Computed values

formula; symmetry; experiment; method; remark; formation energy [eV atom⁻¹]
tetragonal Rb₂SnBr₂I₂; I4/mmm; -; PET-OMAD-S (machine-learned potential); -; -1.32
Bi2Sb2Te3; R-3m; -; DFT-LDA; -; -0.09
tetragonal FeNi₆Zn; P4/mmm; -; MS-PBEl; doubtful: it includes the strain energy of another functional's geometry; -0.13
tetragonal Ti₂Nb₃Co₅; P4/mmm; -; GGA-PBEsol; -; -0.24
InAl4As4Sb; R3m; -; WC; doubtful: it includes the strain energy of another functional's geometry; -0.32
cubic TiSn₂TaO₆; Fm3̄m; -; SevenNet-0 (machine-learned potential); -; -2.16
Ti2Ni2In; P4/mbm; -; r²SCAN; -; -0.45
tetragonal BaWO₄; -; formation enthalpy -402 kcal/mol, or -2.91 eV/atom (298 K); WC; doubtful: it includes the strain energy of another functional's geometry; -2.78
orthorhombic Hf₃Ga₅; Pmmm; -; GGA-PBEsol; -; -0.49
NbCo2Pt; Fm-3m; -; TM; -; -0.15
cubic perovskite LaGaO₃; -; -; GGA-PBEsol; -; -2.73
rhombohedral InAlO₃; R3c; -; AM05; -; -2.34
Zr3Hf3GeSi2; P-62m; -; GAM; -; -0.76
Sb4SSe5; C2/m; -; HSE; doubtful: it includes the strain energy of another functional's geometry; -0.18
MoSTe; P63mc; -; optB88-vdW; -; -0.58
HgSbSe2I; C2/m; -; r²SCAN; -; -0.33
Ba4Mg4AlGa3; I4mm; -; vdW-DF-C09; doubtful: it includes the strain energy of another functional's geometry; -0.34
trigonal MgLaNi₂Ga₂; P3̄m1; -; SevenNet-l3i5 (machine-learned potential); -; -0.51
TaNb3N4; C2/c; -; r²SCAN; -; -1.34
orthorhombic Mg₂CoO₃; Immm; -; r²SCAN; not the ground state; -2.39
C8H9BrN2O3; P-1; -; DFT-LDA; doubtful: it includes the strain energy of another functional's geometry; -0.48
rhombohedral Zn₇S₂Te₅; R3m; -; MACE-MPA-0 (machine-learned potential); -; -0.53
tetragonal Ba₂Ag₃Se₂Te₂; I4/mmm; -; r²SCAN; -; -0.89
hexagonal Re₂MoTe₆; P6̄m2; -; DFT-LDA; -; 0.04
cubic PtPdSb₄; Fd3̄m; -; GGA-PBEsol; -; -0.30
cubic Co₃RuAl₄; Im3̄m; -; r²SCAN; -; -0.63
MoCu; Pm-3m; -; r²SCAN; -; 0.53
orthorhombic ordered W₀.₅Mo₀.₅S₂; Amm2; -; TM; doubtful: it includes the strain energy of another functional's geometry; -0.96
monoclinic ordered Hf₀.₅Zr₀.₅SnS₄; C2/m; -; GGA-PBEsol; -; -0.94
cubic TiPdCuIn; F4̄3m; -; LAK; -; -0.32
monoclinic SrNiPt₃S₅O₃; Cm; -; BLYP; doubtful: it includes the strain energy of another functional's geometry; -0.66
orthorhombic MnFe₃Co₃; Fmm2; -; MACE-MPA-0 (machine-learned potential); -; 0.03